Simulation summary

1. P1 S4 Sc4 (I4/m): DFT (PBEsol) min. optical phonon freq. at Γ (imag. as negative) 136.6 1/cm
2. Hf4 Rh3 Zn1 (I4/mmm): DFT (PBEsol) min. optical phonon freq. at Γ (imag. as negative) 46.97 1/cm
3. Ag2 Au3 Sn3 (P63/mcm): r2SCAN meta-GGA min. optical phonon freq. at Γ (imag. as negative) 19.04 1/cm
4. S4 V1 Zr1 (Pc): SevenNet-l3i5 (machine-learned potential) (remark: doubtful: it relaxed to a cell whose proportions differ from the given one's by over 8%) min. optical phonon freq. at Γ (imag. as negative) 85.75 1/cm
5. Bi1 Sb1 Sc2 (Pbcm): DFT (PBEsol) min. optical phonon freq. at Γ (imag. as negative) 56.57 1/cm
6. Cu1 In3 La3 Pd2 (P-62m): PET-OMAD-S (machine-learned potential) min. optical phonon freq. at Γ (imag. as negative) 71.84 1/cm
7. In5 Pt1 Y3 (P-62m): DFT (PBEsol) min. optical phonon freq. at Γ (imag. as negative) 71.87 1/cm
8. Pd1 Rh4 Ta5 (P4/mmm): PET-OMat-S (machine-learned potential) min. optical phonon freq. at Γ (imag. as negative) 42.98 1/cm
9. ordered HgS0.4Te0.6 (I-4m2): Stillinger-Weber (force field) min. optical phonon freq. at Γ (imag. as negative) 32.13 1/cm
10. FeIr2Pd (R3m): DFT (PBEsol) min. optical phonon freq. at Γ (imag. as negative) 73.10 1/cm
11. V8AlGe2 (C2/m): MACE-MPA-0 (machine-learned potential) min. optical phonon freq. at Γ (imag. as negative) 112.2 1/cm
12. Ag2 Ga1 Sn1 Sr1 (Imm2): DFT (PBEsol) min. optical phonon freq. at Γ (imag. as negative) 58.40 1/cm
13. Co5 Mo1 Pt6 (Immm): DFT (PBEsol) min. optical phonon freq. at Γ (imag. as negative) 90.82 1/cm
14. Ag1 Au1 Pd1 Sn1 (P3m1): DFT (PBEsol) min. optical phonon freq. at Γ (imag. as negative) 51.85 1/cm
15. Rb2CuAuCl6 (I4/mmm): DFT (PBEsol) min. optical phonon freq. at Γ (imag. as negative) 28.68 1/cm
16. Al6 Co1 Ge2 (P-62m): PET-OMat-S (machine-learned potential) min. optical phonon freq. at Γ (imag. as negative) 60.11 1/cm
17. Au1 Cu2 Mg3 Y3 (P-62m): DFT (PBEsol) min. optical phonon freq. at Γ (imag. as negative) 77.74 1/cm
18. Ge5Si4C (R3m): DFT (PBEsol) min. optical phonon freq. at Γ (imag. as negative) 53.91 1/cm
19. La2AuCu (Pmn21): SevenNet-l3i5 (machine-learned potential) min. optical phonon freq. at Γ (imag. as negative) 39.33 1/cm
20. Bi2Si2O7 (C2/m): SevenNet-0+D3(BJ) (machine-learned potential) min. optical phonon freq. at Γ (imag. as negative) 52.38 1/cm
21. Sr2N2Cl (C2/c): PET-OMat-S (machine-learned potential) min. optical phonon freq. at Γ (imag. as negative) 72.71 1/cm
22. YAgCu (I4mm): PET-OMAD-S (machine-learned potential) min. optical phonon freq. at Γ (imag. as negative) 120.7 1/cm
23. At2 F1 La1 (R3m): rVV10 min. optical phonon freq. at Γ (imag. as negative) 48.43 1/cm
24. Ag1 Ca2 N1 (Cmcm): PET-OMAD-S (machine-learned potential) min. optical phonon freq. at Γ (imag. as negative) 51.22 1/cm
25. Al3 Ru4 W1 (I4/mmm): MACE-MPA-0 (machine-learned potential) min. optical phonon freq. at Γ (imag. as negative) 117.3 1/cm
26. Mn1 Pd1 S2 (R-3m): DFT (PBEsol) (remark: doubtful: it relaxed to a cell whose proportions differ from the given one's by over 8%) min. optical phonon freq. at Γ (imag. as negative) 98.39 1/cm
27. Au1 Mg1 Sr2 (P4/mmm): DFT (PBEsol) min. optical phonon freq. at Γ (imag. as negative) 73.04 1/cm
28. Al2 Hf6 N1 (Fm-3m): PET-OMat-S (machine-learned potential) min. optical phonon freq. at Γ (imag. as negative) 69.17 1/cm
29. HgZnS2 (Pmn21): PET-MAD-S 1.6 (machine-learned potential) min. optical phonon freq. at Γ (imag. as negative) 25.24 1/cm
30. Pd4AuIn (C2/m): DFT (PBEsol) min. optical phonon freq. at Γ (imag. as negative) 98.93 1/cm
31. Ti2Ni3Cu (P-3m1): PET-OMat-S (machine-learned potential) min. optical phonon freq. at Γ (imag. as negative) 93.99 1/cm
32. As2 La1 Pd7 (I4/mmm): DFT (PBEsol) min. optical phonon freq. at Γ (imag. as negative) 59.26 1/cm